Simulation summary

| Compound | Space group | System | Theory | Remark | Result | expt. |
|---|---|---|---|---|---|---|
| BaAg2Al2 | P4/nmm | (100) surface, 9.2 Å film | WC | doubtful: it includes the strain energy of another functional's geometry | E_surf 0.92 J/m2 | - |
| trigonal Pd2SbTe3 | #147 | point defect Sn_Sb, on 1 of 6 sublattice sites | r2SCAN | - | ΔE_sub -0.15 eV | - |
| Pd4NiAlP | P4/mmm | neutral Ni vacancy, 28-atom cell, from the pure elements | r2SCAN | - | E_form 0.76 eV | - |
| In2Ti3 | - | (10-11) film, approximately 8 Å thick, {411} in cubic notation, with cadmium replacing the outermost indium | PBEsol+SOC | - | total magnetic moment per atom 0.43 μB/atom | - |
| (110)-oriented tetragonal Ti5S4 surface | #87 | 19.7 Å slab | MS1 | - | vacuum work function 3.39 eV | - |
| tetragonal SnNa4Se4 | #114 | - | HSE12 | - | calculated bandgap 2.80 eV | SnNa4Se4 (tetragonal): band gap 2.17 eV (single crystal) |
| YCo2P2 | P-3m1 | Bi substituting for P, 1 in 12 | BEEF-vdW | - | density of states within about 0.4 eV of the Fermi energy 0.698 states/eV per atom | - |
| orthorhombic PtFeTi2Sb2 | #43 | - | TPSSh | - | calculated largest eigenvalue gap in the neighborhood of the Fermi level 1.435 eV; calculated highest occupied to lowest unoccupied eigenvalue gap 1.435 eV | - |